DFT results

With transition-state theory on rev-vdW-DF2//r²SCAN+rVV10 (no better than guessing on published processes), we obtain for the initial uptake of bis(cyclopentadienyl)ruthenium after the inhibitor acetylacetone (enol) (100 Pa; a layer with a one-molecule gap in each cell wherever it stays) on uncovered TiN(100) vs. amorphous Si3N4 functionalized with NH2 at 4.3/nm² and NH at 4.3/nm² (precursor gas at 10 Pa) (remark: this method missed its lab check on sticking probabilities; first steps on ideal surfaces, not a film's selectivity; one patch of a glass that a learned potential made; the limits are for a further step that takes 1 s or no time; the slab has a lower form; this approach missed its lab check on selectivity; uptake on TiN(100) may be too low) a lower limit of log10(uptake rate on TiN(100) / uptake rate on Si3N4) at 150 °C of -10.8, a lower limit of log10(uptake rate on TiN(100) / uptake rate on Si3N4) at 250 °C of -10.9, a lower limit of log10(uptake rate on TiN(100) / uptake rate on Si3N4) at 350 °C of -11.0, a log10 of the TiN(100)/Si3N4 uptake rate ratio, upper limit, at 150 °C of -2.5, a log10 of the TiN(100)/Si3N4 uptake rate ratio, upper limit, at 250 °C of -1.9 and a log10 of the TiN(100)/Si3N4 uptake rate ratio, upper limit, at 350 °C of -1.4.